- rhombohedral Al5In2As7 (R3m), Hg at the In position (site 1 of 2), 1 of 6 replaced: GGA-PBEsol (remark: doubtful: it relaxed to a cell whose proportions differ from the given one's by over 8%) ΔE_sub 1.05 eV
- tetragonal Al4Zn3Ba (P4/mmm), Ga at the Al position, 1 of 16 replaced: PET-MAD-S 1.6 (machine-learned potential) ΔE_sub -0.11 eV
- rhombohedral NiMnF6 (R-3), Mg at the Mn position, 1 of 4 replaced: r²SCAN ΔE_sub 1.14 eV
- Cu2InSeS2 (Cc), Sb substituting for Se, 1 in 6: HSE ΔE_sub 0.80 eV
- tetragonal RhVTa2 (P42/mmc), W at the Ta position, 1 of 16 replaced: SG4 (remark: doubtful: it includes the strain energy of another functional's geometry) ΔE_sub 0.40 eV
- monoclinic Ga2Ni3La2 (P21/m), Al at the Ga position, 1 of 8 replaced: r²SCAN+SOC (remark: doubtful: it includes the strain energy of another functional's geometry) ΔE_sub 0.05 eV
- tetragonal AgPd4La2Si3 (P-4m2), Al at the Si position (4-fold site), 1 of 12 replaced: GGA-PBEsol ΔE_sub -0.07 eV
- tetragonal Sn3Ru4Sc (I4/mmm), Al at the Sn position (site 2 of 2), 1 of 12 replaced: GGA-PBEsol ΔE_sub -0.79 eV
- KBa2BiO5 (Immm), S substituting for O (next to 1 Bi), 1 in 20: MACE-MPA-0 (machine-learned potential) ΔE_sub 1.83 eV
- ScBr3, O substituting for Br in a sheet, 1 in 24: HSE (remark: doubtful: it includes the strain energy of another functional's geometry) ΔE_sub 1.09 eV
- monoclinic Ga2Cu2SeTe3 (C2), Hg at the Ga position, 1 of 8 replaced: GGA-PBEsol ΔE_sub 0.72 eV
- L12 Pd3Sn (Pm-3m), Ir substituting for Pd, 1 in 24: GGA-PBEsol ΔE_sub 1.18 eV